{"compound": "bare Ru(0001)", "system": "RuO4 adsorbed on a full inhibitor layer of bis(dimethylamino)dimethylsilane (bound by SiMe2(NMe2)2 → SiC6H17N2* + ½ H2; 1.9 per nm²), 1.57 nm² cell, gas at 10 Pa", "method": "transition-state theory on rev-vdW-DF2//r2SCAN+rVV10", "remark": "not checked against measurements; the adsorbed precursor is ionized, so this holds only at about one per cell; with estimated vibrations", "log₁₀ of the equilibrium fractional surface coverage of the undissociated molecule at 250 °C, reactions excluded": -0.2}